When Na(Mg) (site 1 of 2) in rhombohedral CsMgH₃ [No. 166] (Na doping level: 16.7%) is calculated with optB88-vdW (remark: doubtful: the moment doesn't fit the electron count, so bands are partly filled on this k-mesh), the computed widest gap near the Fermi level is 2.720 eV and the computed gap between filled and empty levels is 0.000 eV.
We ran MACE-MPA-0 (machine-learned potential) on Al(Ni) in tetragonal ZrNi₂Si₂ [No. 139] (1-in-10 replacement) and found that its substitution energy is 1.00 eV.
When tetragonal Ta₂TiNb₁₂ [No. 87] is calculated with r2SCAN+SOC, the density of states within about 0.4 eV of the Fermi level is 1.379 states/eV per atom and the energy of mixing from TiNb4 and TaNb4 in the I4/m structure is 0.523 meV/atom.
When Cd(Al) (next to 9 Al, 2 Mo and 3 Ru) in orthorhombic MoRuAl₄ [No. 65] (1-in-24 replacement) is calculated with r²SCAN, the lattice constant a is 4.509 Å, the lattice constant b is 8.583 Å, the lattice constant c is 4.534 Å, the mean distance from the doped site to its 14 nearest neighbours is 2.921 Å and the change in volume per atom is 1.192 %.
We ran SOGGA on neutral V(Y) in tetragonal YAu₂Si₂ [No. 139] (25 atoms per supercell, pure elements as reference) (remark: doubtful: it includes the strain energy of another functional's geometry) and found that its formation energy is 4.06 eV.
We ran r2SCAN+SOC on tetragonal MgZrN₂ (101) [No. 141] (d_slab = 12.0 Å) and found that its ionization energy is 4.38 eV.
When a neutral Mg interstitial in Mg7TiH16 [Fm-3m] (24-atom cell, from the pure elements) is calculated with mBEEF, the formation energy is 3.45 eV.
We ran DD-PBE0 on KAg3ZrSe4 [P-43m] and found that its computed widest gap near the Fermi level is 2.531 eV and its computed gap between filled and empty levels is 2.531 eV.
When the (010) surface of CoCu2Al [C2/m] (6.7 Å film) is calculated with HSE, the net magnetic moment is 0.46 μB/atom.
When orthorhombic Zr₂AlSi₂ (100) [No. 71] (d_slab = 3.9 Å) is calculated with DFT-LDA, the density of states within about 0.2 eV of the Fermi level is 0.772 states/eV per atom.
We ran GGA-PBEsol on Rh3Cu4 [I4/mmm] and found that its formation energy is 0.06 eV/atom.
When Re(Fe) in L12-ordered Fe₃Pt (1-in-24 replacement) is calculated with HSE12s, the net spin moment of the cell is 76.76 μB and the largest spin moment on one atom is 3.524 μB.
When neutral As(Ga) (site 2 of 3) in triclinic In₄Ga₃PAs₆ [No. 1] (28 atoms per supercell, pure elements as reference) is calculated with r2SCAN+D4 (remark: doubtful: it includes the strain energy of another functional's geometry), the formation energy is 2.27 eV.
We ran HSE on W(Nb) (site 2 of 2) in monoclinic Ti₂Si₃Nb₂C₇ [No. 8] (1-in-6 replacement) and found that its density of states within about 0.4 eV of the Fermi level is 0.230 states/eV per atom.
When tetragonal Fe₅WSi₄ (110) [No. 123] (d_slab = 5.8 Å) is calculated with GGA-PBEsol, the surface energy is 2.59 J/m2.
When rhombohedral Ti₂WMoC₄ (11-20) [No. 160] (d_slab = 6.1 Å) is calculated with r²SCAN, the density of states within about 0.2 eV of the Fermi level is 0.382 states/eV per atom.
When neutral Bᵢ in monoclinic Ti₅Nb₃C₄ [No. 8] (24 atoms per supercell, pure elements as reference) is calculated with HSE (remark: doubtful: it includes the strain energy of another functional's geometry), the formation energy is -1.35 eV.
When tetragonal Fe₈Ni (100) [No. 139] (d_slab = 8.4 Å) is calculated with EAM (force field), the surface energy is 1.77 J/m2.
We ran HSE on Al2GeS [I-42d] and found that its mean electron effective mass is 0.32 m_e.
When monoclinic chromium diarsenide (100) [No. 12] (d_slab = 7.6 Å) is calculated with r²SCAN (remark: doubtful: it includes the strain energy of another functional's geometry), the surface energy is 0.67 J/m2.
When Cl(Se) (site 1 of 4) in trigonal MgCd₃Se₂Te₂ [No. 156] (1-in-12 replacement) is calculated with WC (remark: doubtful: the moment doesn't fit the electron count, so bands are partly filled on this k-mesh), the net spin moment of the cell is 0.548 μB and the largest spin moment on one atom is 0.064 μB.
We ran r2SCAN+SOC on neutral V(Ca) (5-fold site) in rhombohedral Ca₄Pt₃ [No. 166] (supercell size: 28 atoms, chemical potential limit: Pt-rich) (remark: doubtful: it includes the strain energy of another functional's geometry) and found that its formation energy is 0.91 eV.
We ran MS-PBEl on neutral V(B) (site 3 of 3) in orthorhombic NbW₂MoB₄ [No. 38] (24 atoms per supercell, pure elements as reference) (remark: doubtful: it includes the strain energy of another functional's geometry) and found that its formation energy is 1.19 eV.
We ran DFT-LDA on orthorhombic scandium digermanide (100) [No. 63] (d_slab = 7.7 Å) and found that its work function is 3.50 eV.